Computed values

crystal; symmetry; method; result
AgLi2Mn2SiTe6; C2; r²SCAN; "theoretical density 4.68 g/cm^3; energy above the convex hull of competing phases 54 meV atom⁻¹; atomization energy per atom 3.06 eV atom⁻¹; electronic DOS g(EF) 0.29 per eV per atom"
red P2Zn; -; r2SCAN, without spin-orbit coupling; effective mass of electrons 0.95 m_0